Simulation summary

When FeO(OH) in Pca2_1, orthorhombic is calculated with r2SCAN+rVV10, the ρ is 4.72 g/cc, the decomposition energy ΔEd (compound minus competing phases) is 99 meV per atom and the crystal binding energy relative to isolated atoms is 4.62 eV/atom. Measurements on FeO(OH) (goethite (α), Pnma) find a density of 4.3 g/cm³ (natural mineral). We ran DFT (PBE) on ScCuSi in P-62m and found that its ρ is 4.83 g/cc, its decomposition energy ΔEd (compound minus competing phases) is -57 meV per atom, its crystal binding energy relative to isolated atoms is 4.74 eV/atom and its electronic density of states at the Fermi level N(EF) is 0.18 per eV per atom. In experiments on ScCuSi (P-62m), the density is 4.85 g/cm³ (Fe2P type, X-ray density, X-ray powder diffraction). We ran r2SCAN meta-GGA on GdGaO3 in Pnma, orthorhombic and found that its ρ is 8.14 g/cc, its decomposition energy ΔEd (compound minus competing phases) is 24 meV per atom and its crystal binding energy relative to isolated atoms is 6.01 eV/atom. We ran DFT (PBE) on Li7Sn3 in P2_1/m, monoclinic and found that its ρ is 3.66 g/cc, its decomposition energy ΔEd (compound minus competing phases) is 1 meV per atom, its crystal binding energy relative to isolated atoms is 2.48 eV/atom and its electronic density of states at the Fermi level N(EF) is 0.17 per eV per atom. Measurements on it find a density of 3.72 g/cm³ (monoclinic, directly measured density). When Sr2MgOsO6 in I4/m, tetragonal is calculated with r2SCAN meta-GGA, the ρ is 6.60 g/cc, the decomposition energy ΔEd (compound minus competing phases) is -50 meV per atom, the crystal binding energy relative to isolated atoms is 5.52 eV/atom and the electronic density of states at the Fermi level N(EF) is 0.34 per eV per atom. When MgCuP in Pnma, orthorhombic is calculated with r2SCAN meta-GGA, the ρ is 4.48 g/cc, the decomposition energy ΔEd (compound minus competing phases) is -15 meV per atom and the crystal binding energy relative to isolated atoms is 3.51 eV/atom. We ran r2SCAN+rVV10 on Tl2Sn2Se3 in C2/c and found that its ρ is 7.07 g/cc, its decomposition energy ΔEd (compound minus competing phases) is 9 meV per atom and its crystal binding energy relative to isolated atoms is 3.27 eV/atom. We ran r2SCAN meta-GGA on wurtzite GaP and found that its ρ is 4.13 g/cc and its decomposition energy ΔEd (compound minus competing phases) is 9 meV per atom. In the lab, GaP (F-43m) shows a density of 4.1297 g/cm³ (single crystal, 300 K).